First-principles data

formula & symmetry & theory & result \\
\hline
MgCoMnF$_{6}$ & P$\bar{3}$1c, No. 163 & r2SCAN+U & site-projected magnetic moment of Co -2.64 μ_B; site-projected magnetic moment of Mn 4.31 μ_B \\
Ta$_{2}$FeNi$_{9}$ & P4/mmm, No. 123 & r2SCAN meta-GGA & site-projected magnetic moment of Fe 3.28 μ_B \\
Y$_{4}$CoPt$_{3}$ & Pmm2, No. 25 & r2SCAN meta-GGA & site-projected magnetic moment of Co 1.69 μ_B \\
Am$_{6}$VO$_{12}$ & R$\bar{3}$, No. 148 & r2SCAN meta-GGA & site-projected magnetic moment of Am 5.13 μ_B; site-projected magnetic moment of V 0.66 μ_B \\
Y$_{5}$In$_{2}$Sn & I4/mcm, No. 140 & r2SCAN meta-GGA & site-projected magnetic moment of Sn -0.04 μ_B \\
FeCo14Ir & Amm2 & r2SCAN meta-GGA & site-projected magnetic moment of Fe 2.97 μ_B; site-projected magnetic moment of Ir 0.69 μ_B \\
Sr$_{2}$CrSnO$_{6}$ & C2/m, No. 12 & r2SCAN+U & site-projected magnetic moment of Cr 1.69 μ_B \\
Ba$_{3}$GdLuS$_{6}$ & R$\bar{3}$c, No. 167 & r2SCAN+rVV10 & site-projected magnetic moment of Gd 6.98 μ_B \\